| Compound | Case | Functional | Remark | Result |
|---|---|---|---|---|
| a-Ga2O3 | Ga atom (bonded to 4 O; 3.90 Å from the defect) at an O vacancy (charge +2; the missing O was bonded to 3 Ga; nearest metals Ga at 1.6 Å, Ga at 2.0 Å, Ga at 2.1 Å, Ga at 3.6 Å and Ga at 3.6 Å) | LAK on r²SCAN geometries | such values missed their lab check; a learned potential made the glass; includes a lasting rearrangement of the glass; the sign means little, as η is near 1 | quadrupole coupling C_Q of ⁷¹Ga 9.6 MHz |
| amorphous In-Ga oxide (In:Ga = 1:2) | Ga atom (bonded to 4 O; 3.13 Å from the defect) at an O vacancy holding one H (charge +1; as H on metal; the missing O was bonded to 3 Ga; nearest metals Ga at 1.6 Å, Ga at 2.8 Å, Ga at 2.9 Å, In at 3.1 Å and Ga at 3.5 Å) | LAK on r²SCAN geometries | such values missed their lab check; a learned potential made the glass; the sign means little, as η is near 1 | quadrupole coupling C_Q of ⁷¹Ga -17.4 MHz |
| a-Ga-Zn-O (cation ratio Ga:Zn = 1:2) | Ga atom (bonded to 4 O; 2.51 Å from the defect) at interstitial H (charge -1; as a hydroxyl; nearest metals Ga at 2.3 Å, Ga at 2.5 Å, Ga at 2.5 Å, Zn at 3.0 Å and Zn at 3.5 Å) | DFT-r2SCAN | such values missed their lab check; a learned potential made the glass; metals trap two of the electrons, and in HSE06 such forms are almost never as stable as charge +1 | quadrupole coupling C_Q of ⁷¹Ga 11.3 MHz; field-gradient asymmetry η 0.56 |
| a-Ga-Zn-O (cation ratio Ga:Zn = 2:1) | Ga atom (bonded to 5 O; 3.32 Å from the defect) at an O vacancy holding one H (charge +1; as H on metal; the missing O was bonded to 2 Ga and 2 Zn; nearest metals Ga at 2.2 Å, Zn at 2.4 Å, Ga at 2.4 Å, Zn at 2.6 Å and Ga at 3.5 Å) | LAK on r²SCAN geometries | such values missed their lab check; a learned potential made the glass | quadrupole coupling C_Q of ⁷¹Ga -12.3 MHz |
| a-Ga-Zn-O (cation ratio Ga:Zn = 1:1) | Ga atom (bonded to 4 O; 3.66 Å from the defect) at an O vacancy holding one H (charge -1; as H on metal; the missing O was bonded to 2 Ga and 1 Zn; nearest metals Ga at 1.2 Å, Ga at 1.8 Å, Zn at 2.1 Å, Ga at 3.4 Å and Ga at 3.7 Å) | LAK on r²SCAN geometries | such values missed their lab check; a learned potential made the glass; metals trap two of the electrons | quadrupole coupling C_Q of ⁷¹Ga -20.2 MHz |
| amorphous In-Ga oxide (In:Ga = 1:5) | Ga atom (bonded to 4 O; 3.71 Å from the defect) at an O vacancy holding two H (charge +2; as one H on metal and a hydroxyl; the missing O was bonded to 1 In and 2 Ga; nearest metals Ga at 1.8 Å, Ga at 1.9 Å, In at 2.3 Å, Ga at 3.1 Å and Ga at 3.3 Å) | LAK on r²SCAN geometries | such values missed their lab check; a learned potential made the glass | quadrupole coupling C_Q of ⁷¹Ga 31.7 MHz |
| a-Ga-Zn-O (cation ratio Ga:Zn = 5:1) | Ga atom (bonded to 5 O at 1.88 to 2.04 Å), pristine structure from quench run 3 | LAK on r²SCAN geometries | such values missed their lab check; a learned potential made the glass | quadrupole coupling C_Q of ⁷¹Ga -12.7 MHz |
| amorphous oxide with a metal composition of In:Ga:Zn = 1:1:2 | Ga atom (bonded to 4 O; 2.80 Å from the defect) at interstitial H (charge +1; as a hydroxyl; nearest metals Zn at 2.4 Å, Zn at 2.6 Å, Ga at 2.6 Å, In at 2.8 Å and Ga at 2.8 Å) | HSE06 on r²SCAN geometries | such values missed their lab check; a learned potential made the glass | quadrupole coupling C_Q of ⁷¹Ga 9.7 MHz |